| Compound | Symmetry | Case | Method | Remark | Result |
|---|---|---|---|---|---|
| C2WZr | P-6m2, No. 187 | -1.2% [1-100] uniaxial strain | PBEsol | - | a-axis lattice constant 3.014 Å; lattice constant c 5.792 Å; ρ 10.82 g/cc; average nearest-neighbor distance 2.222 Å; minimum distance from Zr to its nearest neighbors 2.356 Å; d_max from Zr to its first coordination shell 2.356 Å |
| AlBiGaN | Pmm2, No. 25 | - | PBEsol | - | lowest optical phonon frequency at Γ (imaginary shown as negative) 68.79 cm⁻¹ |
| AsF6Li | R-3, No. 148 | +1% (10-10) biaxial strain | CHGNet 0.3.0+D3(BJ) (machine-learned potential) | - | atomic volume 11.8 A^3/atom |
| AsAuBiCl | R3m, No. 160 | - | MACE-MPA-0 (machine-learned potential) | doubtful: it relaxed to a cell whose proportions differ from the given one's by over 8% | GH 7.00 GPa; E_Hill 18.89 GPa; c11 38.95 GPa; c12 21.22 GPa; c13 10.41 GPa; c33 30.90 GPa |
| fcc In | - | - | r²SCAN | - | D(E) averaged from about 0.2 eV below to about 0.2 eV above EF 0.434 states/eV per atom; Fermi velocity averaged over the Fermi surface 15.21 10⁵ m/s; c11 43.31 GPa; c12 44.04 GPa; c44 7.13 GPa |
| Co4Ge4HfTi | Cmmm, No. 65 | - | MACE-MPA-0 (machine-learned potential) | - | GH 61.24 GPa; E_Hill 164.6 GPa; VRH Poisson's ratio 0.344; polycrystalline P-wave velocity 5.435 km/s; polycrystalline shear wave velocity 2.652 km/s; ΘD (elastic) 365.0 K |
| RuSi2 | Fm-3m, No. 225 | fixed NiSi2 cell | PBE | - | D(E) averaged from about 0.2 eV below to about 0.2 eV above EF 0.641 states/eV per atom; Fermi velocity averaged over the Fermi surface 6.173 10⁵ m/s; c11 261.1 GPa; c12 294.5 GPa; c44 -35.90 GPa |
| S2Ti | P-3m1, No. 164 | +3% (0001) biaxial strain | PBE+D3(BJ) | without LO-TO splitting | ω_max(Γ) 353 cm⁻¹ |
| Hf5TiN6 | P4/mmm | - | PBEsol | - | atomic volume 11.1 A^3/atom |
| AlCu2GaO4 | P-3m1, No. 164 | - | MACE-MPA-0 (machine-learned potential) | - | c44 35.17 GPa; VRH Poisson's ratio 0.314; polycrystalline P-wave velocity 6.562 km/s; polycrystalline shear wave velocity 3.418 km/s; ΘD (elastic) 514.1 K |
| CGe | Imm2, No. 44 | - | r2SCAN+rVV10 | doubtful: it includes the strain energy of another functional's geometry | ΔEf 0.79 eV atom⁻¹ |
| α-Sn | Fd-3m | -0.5% biaxial strain in the (001) plane | PBE | - | D(E) averaged from about 0.2 eV below to about 0.2 eV above EF 0.084 states/eV per atom; E_strain 0.358 meV per atom; ⟨σ∥⟩ (tension positive) -0.277 GPa |